Calculated properties

Calculations on diffusion of Ru along the Rh(111)–β-Si3N4(0001) coincidence boundary (25:3 supercell match, relative rotation 30°, with the strain (2% and 2%) applied to Si3N4) with GGA-PBEsol (remark: the same calculation in r2SCAN missed its lab check; an idealized interface) yield an Arrhenius activation energy for diffusion along [-101], including any point-defect formation term of 3.35 eV and an Arrhenius activation energy for diffusion along [1-21], including any point-defect formation term of 3.35 eV.

With r²SCAN, we obtain for CdTe (F-43m) with I replacing 6.25% of the Te atoms (9.0×10²⁰ cm⁻³) (non-SOC calculation, ordered array of charge-neutral dopants, undoped r2SCAN+rVV10 cell parameters) (remark: not checked against measurements) a number of delocalised electrons contributed per dopant of 1.

With DD-r²SCAN, we obtain for As substituting for O in m-ZrO2 (O sublattice position coordinated by 3 Zr atoms, mean separation 2.09 Å, total spin magnetization 0 μB (charge state +7), 1 μB (charge state +6)) (remark: it has rearranged away from the named sites; one charge is never the lowest (negative U); an unsure charge correction; the carrier changes its orbital on the way; one vibration describes it poorly; such barriers missed their lab check, and real ones can be far lower) a Marcus barrier for conduction-band electron capture by the +7 charge state of 0.12 eV.

Calculations on the Si-H oxidation step for SiGe in aqueous PAA (peracetic acid) modeled with the SiH(GeH3)2-H cluster (microsolvated by 3 additional waters, 1 mol/L etchant, concerted oxidation) with ωB97M-V/SMD//B3LYP-D4 (remark: this method missed its lab check) yield a Gibbs free energy of activation from the separated reactants, Si–O and H–O forming, Si–H and O–O breaking, H transferred, T = 25 °C of 143.0 kJ mol⁻¹.

Calculations on γ-InSe (R3m) with Sn on 3.12% of the In sites (5.3×10²⁰ cm⁻³) (bulk layered crystal, periodic array of neutral dopants, site beside 3 Se and 1 In (in its layer's upper half, along z), at the undoped r2SCAN+rVV10 lattice, site symmetry m, no spin-orbit coupling) with LAK on r²SCAN+rVV10 geometries (remark: not checked against measurements; another form is close in energy, and other methods may prefer it; the conduction band edge is ill-defined) yield a doping-induced shift of the lowest majority-spin CBM sublevel of -0.533 eV, a spectral weight of the lowest sublevel of the split conduction band edge (majority spin) of 30 %, a ΔE on doping (2nd-lowest sublevel of the split CB edge, majority spin) of 0.113 eV and a w2 of the split conduction band minimum (majority spin) of 66 %.

Calculations on Y migration by the vacancy mechanism in TaN [P-62m] (on Ta's site, paired with a vacancy of Ta) with r²SCAN yield a Bader charge on Y at the saddle point of 1.75 e, a local magnetic moment on Y in the transition state of 0 Bohr magnetons, a V_rel (saddle point) of 6.1 Å³, a shortest Y-N interatomic distance at the saddle point of 2.26 angstrom and a shortest Y-Ta interatomic distance at the saddle point of 2.94 angstrom.

Calculations on H3PO4 attack on the Si-O bond of Si(OH)2-O in the Si(OH)2O(SiH2O)4 ring, a cluster model of SiO2, in water with H3O⁺ present (with 3 extra water molecules treated explicitly, 1 mol L⁻¹ preassembled etchant, via an associative pathway) with r²SCAN-D4/SMD//B3LYP-D4 (remark: this method missed its lab check; in ωB97M-V/SMD it lies below a neighboring minimum, so is no barrier from that side; the vibrations don't confirm a saddle) yield a Gibbs free energy of TS3 (Si-O bond cleavage) relative to the separated reactants at 25 °C of 62.9 kJ mol⁻¹.

With rev-vdW-DF2, we obtain for the CH3 adsorbate on the IrAl(110) slab with mixed Al–Ir termination and a pre-existing Al adlayer of 9.8 atoms/nm² (surface cell area 1.02 nm²) (remark: the search may have missed a lower arrangement of the layer) a net Bader charge of the adsorbate of -0.73 e, a work function change upon adsorption, ΔΦ of 0.05 eV and a highest harmonic vibrational frequency of the adsorbate of 3012 cm⁻¹.

Calculations on Ir(cyclo[CCH2CH2CHCHCH2CH2CH])* → Ir* + cyclo[CCH2CH2CHCHCH2CH2CH]* on Ir(111) with 3.9 N/nm² preadsorbed (surface cell area 1.03 nm²) with RPBE//rev-vdW-DF2 (remark: a lower path may have been missed; DFT didn't follow the whole path; the saddle is mainly another motion than the bond's breaking) yield an activation energy (Ea) relative to the adsorbed reactant state of 3.30 eV.

Calculations on the reaction H2(g) + Cl* → H* + HCl(g) (exchange with a surface group; the molecule's H atom bonds to the surface group's Cl atom, and the rest of the molecule stays on the surface) at a surface In atom on otherwise uncovered (110) surface of InSb (H on an adjacent Sb, 1.80 nm² surface cell) with ωB97M-V//r²SCAN+rVV10 (remark: not checked against measurements) yield a surface reaction barrier from the adsorbed reactant, E_act of 0.93 eV, a TS energy vs. separated reactants of 0.81 eV, a barrier for the back reaction of the adsorbed products of 0.03 eV and an overall activation energy, largest rise from any state to a later one, with desorption included of 1.35 eV.

Calculations on an N vacancy with added Cl near the Si2N2O/Si(001) interface (0.2 Å from interface 1 on the Si side) with HISS (remark: one site in one model; the defect moves or rebonds away from this site; not checked against measurements) yield a binding energy with respect to atomic Cl (positive = exothermic binding), q = +1 → +1 of 2.07 eV, an energy required to remove Cl as a free atom with EF at the top of the Si valence band of 2.50 eV and a Cl detachment energy to a free atom (electron chemical potential at Si midgap, positive if bound) of 2.07 eV.

Calculations on the cleavage of the Y–O bond by aqueous OH⁻ in the YCl2(H2O)-OY(OH)2(H2O) cluster model of Y2O3 (3 additional explicit water molecules, 1 M etchant, hydrolysis) with ωB97M-V/SMD//B3LYP-D4 (remark: this method missed its lab check; the metal has fewer neighbors than in many solids, so may react far more easily than its film; the metal may hold too few waters; ωB97M-V's barriers on metals are below measured ones; forms with a further bridge, which can be much lower, were left out) yield a ΔG‡ at 25 °C (maximum rise in G from the reactants or any prior minimum) of 48.1 kJ mol⁻¹ and a log10 of the per-bond transition state theory rate in s⁻¹ at 25 °C in 1 M etchant of 4.4.